Simulation summary

Calculations on the Zn3SSe2(10-10) surface [P6_3mc] (slab thickness = 3.4 Å) with RPBE+U (remark: doubtful: it includes the strain energy of another functional's geometry) yield an E_surf of 0.1 J m⁻².
Calculations on the ordered W0.5Mo0.5(100) surface [Cmmm] (slab thickness = 9.4 Å) with PBEsol yield an E_surf of 3.9 J m⁻².
Calculations on the Mg2AuCd(110) surface [Fm-3m] (slab thickness = 9.4 Å) with RPBE (remark: doubtful: it includes the strain energy of another functional's geometry) yield an E_surf of 0.4 J m⁻².
With PET-OMAD-S (machine-learned potential), we obtain for the TiRu2Al(110) surface [P4/mmm] (slab thickness = 6.4 Å) an E_surf of 2.6 J m⁻².